Sr2RuSnO6 (P4/mmm)
functional: DFT-HSE06
maximum site-projected spin moment: 1.163 μ_B

Bi<sub>2</sub>AlFeO<sub>6</sub> (R3, #146)
functional: HSEsol
remark: not the ground state
maximum site-projected spin moment: 4.184 μ_B

Na<sub>4</sub>RuIrO<sub>6</sub> (C2, #5)
functional: DFT-PBEsol
maximum site-projected spin moment: 1.499 μ_B

CoCu3Al5 (P2/m), at 4 GPa
functional: DFT-PBE
remark: doubtful
maximum site-projected spin moment: 0.431 μ_B

MnGeS<sub>2</sub> (C2/m, #12), ε<sub>biax</sub> = -1.5% in the (001) plane
functional: LDA (VWN)+U
maximum site-projected spin moment: 4.439 μ_B

titanium dichloride (Fm-3m, #225)
functional: DFT-r2SCAN
maximum site-projected spin moment: 1.676 μ_B

GdRhGa (Pnma, #62)
functional: PBE+U
maximum site-projected spin moment: 6.920 μ_B

TlVO<sub>2</sub>F<sub>2</sub> (P2<sub>1</sub>, #4)
functional: PBE+U
maximum site-projected spin moment: 0.000 μ_B

VSe (Fm-3m), started as rocksalt
functional: SCAN
remark: not the ground state
maximum site-projected spin moment: 2.649 μ_B

GdErV<sub>2</sub>O<sub>8</sub> (I-4m2, #119), sheared by +3.6% between the [110] and [001] axes
functional: DFT-PBE
maximum site-projected spin moment: 6.820 μ_B
shear stress τ: 1.439 GPa

Mn<sub>10</sub>Ga<sub>3</sub>As<sub>3</sub> (P-62m, #189)
functional: DFT-PBE
maximum site-projected spin moment: 3.230 μ_B

CaMn<sub>2</sub>PAs (P3m1, #156)
functional: r2SCAN+rVV10
maximum site-projected spin moment: 4.063 μ_B

Cr<sub>7</sub>AgO<sub>12</sub> (Im-3, #204)
functional: PBE+U
maximum site-projected spin moment: 3.040 μ_B

MgCd<sub>2</sub>MnS<sub>4</sub> (Pm, #6), sheared by +3.6% between the [100] and [001] axes
functional: DFT-PBEsol
maximum site-projected spin moment: 4.236 μ_B
total energy per atom referenced to zero strain: 1.376 meV per atom
shear stress τ: 0.526 GPa

triclinic nickel metavanadate, +2% [001] uniaxial strain
functional: DFT-PBEsol
maximum site-projected spin moment: 1.383 μ_B
total energy per atom referenced to zero strain: 1.913 meV per atom
longitudinal stress in uniaxial tension (+) or compression (−): 2.913 GPa

MnZnO<sub>3</sub> (R32, #155), ε<sub>biax</sub> = -1.5% in the (0001) plane
functional: DFT-r2SCAN
maximum site-projected spin moment: 2.410 μ_B

NaLiMn4O8 (Pmmn)
functional: PBE+U
maximum site-projected spin moment: 3.880 μ_B

HgMnS<sub>2</sub> (Cm, #8), under biaxial strain of -2.4% in the (001) plane, other dimensions fixed
functional: RPBE
maximum site-projected spin moment: 4.379 μ_B

NbW2ReS8 (P3m1)
functional: DFT (LDA)
remark: doubtful
maximum site-projected spin moment: 0.000 μ_B

V<sub>2</sub>IrB<sub>2</sub> (Pnnm, #58)
functional: DFT-PBE
maximum site-projected spin moment: 0.000 μ_B

KTlCr2F6 (Fm-3m), +3% biaxial strain in the (001) plane, other dimensions held
functional: DFT-PBEsol
maximum site-projected spin moment: 3.702 μ_B
half-trace of the in-plane stress tensor (compression negative): 4.614 GPa

K2MnPI (Ima2)
functional: DFT-PBE
remark: not the ground state
maximum site-projected spin moment: 3.963 μ_B

Ba<sub>4</sub>V<sub>3</sub>O<sub>10</sub> (Fmm2, #42)
functional: DFT-r2SCAN
maximum site-projected spin moment: 1.050 μ_B

EuMn2CoGa2 (P6/mmm)
functional: PBE+U
maximum site-projected spin moment: 6.770 μ_B